Computed values

compound & symmetry & system & theory & result & experiment \\
\hline
MgTlPS$_4$ & I222, #23 & - & r2SCAN+rVV10 & density 3.60 g/cm3; decomposition energy (negative if stable) 36 meV atom⁻¹; E$_{coh}$ per atom 3.62 eV per atom & - \\
Al$_4$Ni$_3$ & P4/mmm, #123 & - & DFT (PBE) & density 5.01 g/cm3; E$_{coh}$ per atom 4.56 eV per atom; Fermi-level density of states 0.44 per eV per atom & - \\
SrIr2As2 & I4/mmm & no spin & r2SCAN meta-GGA & density 10.23 g/cm3; E$_{coh}$ per atom 5.05 eV per atom; Fermi-level density of states 0.41 per eV per atom & - \\
manganese telluride & P$\bar{3}$m1, #164 & - & r2SCAN+rVV10 & density 5.06 g/cm3; decomposition energy (negative if stable) 25 meV atom⁻¹; E$_{coh}$ per atom 3.53 eV per atom & MnTe (P63/mmc): cohesive energy = 585 kJ/mol (heats of formation); MnTe (hexagonal, P63/mmc): density = 6 g/cm³ (298 K) \\
RuFeBa$_2$O$_6$ & I4/mmm, #139 & - & r2SCAN+U & density 6.76 g/cm3 & - \\
V$_2$O$_3$F$_3$ & Pm, #6 & - & r2SCAN+U+rVV10 & density 3.66 g/cm3; decomposition energy (negative if stable) 118 meV atom⁻¹ & - \\
IrPa$_2$As & R$\bar{3}$m, #166 & - & r2SCAN meta-GGA & density 12.78 g/cm3; decomposition energy (negative if stable) 96 meV atom⁻¹; E$_{coh}$ per atom 6.68 eV per atom; Fermi-level density of states 1.24 per eV per atom & - \\
GaIr$_6$Sc & Fm$\bar{3}$m, #225 & - & DFT (PBE) & density 17.62 g/cm3; decomposition energy (negative if stable) 85 meV atom⁻¹; E$_{coh}$ per atom 6.65 eV per atom; Fermi-level density of states 1.13 per eV per atom & - \\